{"compound": "Ni3AgCu2Sn2", "space_group": "Cmmm", "system": "+1.6% biaxial strain in the (100) plane", "method": "DFT-r2SCAN", "density of states within about 0.4 eV of the Fermi level [states/eV per atom]": 0.497}
{"compound": "PPt3", "space_group": "I-4, #82", "method": "DFT-PBE", "density of states within about 0.4 eV of the Fermi level [states/eV per atom]": 0.565}
{"compound": "ZrAl5C6", "space_group": "C2/m", "system": "+3% shear strain between [010] and [001]", "method": "DFT (LDA)", "density of states within about 0.4 eV of the Fermi level [states/eV per atom]": 0.521}
{"compound": "PdPt2Co3O6", "space_group": "C2/m", "system": "+2.4% biaxial strain in the (001) plane, other dimensions held", "method": "DFT-PBE", "density of states within about 0.4 eV of the Fermi level [states/eV per atom]": 0.310}
{"compound": "CoPtRuSi6", "space_group": "P-3m1, #164", "system": "P-3m1 site ordering, fraction of unlike pairs = 33%", "method": "DFT-PBEsol", "density of states within about 0.4 eV of the Fermi level [states/eV per atom]": 0.343, "energy relative to the P3m1 order [meV/atom]": 1.601}
{"compound": "Se (selenium)", "space_group": "Pmma, #51", "method": "DFT (LDA)", "density of states within about 0.4 eV of the Fermi level [states/eV per atom]": 0.493}
{"compound": "C5Si3Ta3", "space_group": "Cm, #8", "method": "PW91", "density of states within about 0.4 eV of the Fermi level [states/eV per atom]": 0.185}
{"compound": "Ge5Si5Ta2W3", "space_group": "Cm, #8", "method": "DFT-r2SCAN", "density of states within about 0.4 eV of the Fermi level [states/eV per atom]": 0.225}
{"compound": "FeSb (iron monoantimonide)", "space_group": "P63/mmc, #194", "system": "alternating spin-up and spin-down (0001) planes", "method": "DFT-PBEsol", "density of states within about 0.4 eV of the Fermi level [states/eV per atom]": 1.281, "largest spin moment on one atom [μB]": 0.000, "energy relative to the ferromagnetic start [meV per Fe atom]": 114.8}
{"compound": "NbMo3S7Se", "space_group": "Pm", "system": "-1.5% biaxial strain in the (001) plane", "method": "r2SCAN+D3(BJ)", "density of states within about 0.4 eV of the Fermi level [states/eV per atom]": 0.285, "energy relative to the unstrained cell [meV/atom]": 7.637, "mean in-plane stress, positive in tension [GPa]": -4.250}
{"compound": "cubic CuO4Rh2", "system": "[110] axis strained by +1.5%, remaining dimensions unchanged", "method": "DFT-PBEsol", "remark": "doubtful", "density of states within about 0.4 eV of the Fermi level [states/eV per atom]": 0.645, "spin polarisation near the Fermi level [%]": -28.29, "uniaxial stress, positive in tension [GPa]": 3.516}
{"compound": "ordered PtSSe0.5Te0.5", "space_group": "Cm, #8", "system": "-2% uniaxial deformation along [010]", "method": "DFT-PBE", "density of states within about 0.4 eV of the Fermi level [states/eV per atom]": 0.251}
{"compound": "Fe2Pd9Pt", "space_group": "P4/mmm, #123", "method": "DFT-PBE", "density of states within about 0.4 eV of the Fermi level [states/eV per atom]": 0.976, "spin polarisation near the Fermi level [%]": -28.60, "largest spin moment on one atom [μB]": 3.270}
{"compound": "As5GaIn5N", "space_group": "P3m1, #156", "method": "DFT-PBEsol", "density of states within about 0.4 eV of the Fermi level [states/eV per atom]": 0.116}
{"compound": "ordered Ta0.5Nb0.5", "space_group": "P4/nmm, #129", "system": "P4/nmm site ordering, fraction of unlike pairs = 50%", "method": "RPBE", "density of states within about 0.4 eV of the Fermi level [states/eV per atom]": 1.352}
{"compound": "C3Ge9Sn4", "space_group": "P3m1, #156", "method": "DFT-r2SCAN", "density of states within about 0.4 eV of the Fermi level [states/eV per atom]": 0.124}
{"compound": "P8Pb3Si3", "space_group": "P-6, #174", "system": "lattice parameters set to Ge3Si3P8 values", "method": "DFT-PBE", "density of states within about 0.4 eV of the Fermi level [states/eV per atom]": 0.428}
{"compound": "NiSb3", "space_group": "Im-3", "method": "DFT-PBE", "density of states within about 0.4 eV of the Fermi level [states/eV per atom]": 0.510}
{"compound": "ordered Ba4BiAs0.5P0.5", "space_group": "Amm2, #38", "method": "PBEsol+D3(BJ)", "density of states within about 0.4 eV of the Fermi level [states/eV per atom]": 0.614}
{"compound": "MoSe8Sn3", "space_group": "P-6m2, #187", "method": "rVV10", "density of states within about 0.4 eV of the Fermi level [states/eV per atom]": 0.492}
{"compound": "BrMg2P", "space_group": "P-6m2, #187", "method": "DFT-PBE", "density of states within about 0.4 eV of the Fermi level [states/eV per atom]": 0.350}
{"compound": "ordered Ta0.5Nb0.5Al5", "space_group": "P312, #149", "system": "biaxial ε∥ = +2.25%, (0001) plane", "method": "rev-vdW-DF2", "remark": "doubtful", "density of states within about 0.4 eV of the Fermi level [states/eV per atom]": 0.450}
{"compound": "Se6SiW6Zn", "space_group": "P-6, #174", "system": "at p = 3 GPa", "method": "GFN1-xTB (tight binding)", "density of states within about 0.4 eV of the Fermi level [states/eV per atom]": 0.139}
{"compound": "S7SeVW3", "space_group": "P3m1, #156", "method": "DFT (LDA)", "density of states within about 0.4 eV of the Fermi level [states/eV per atom]": 0.226}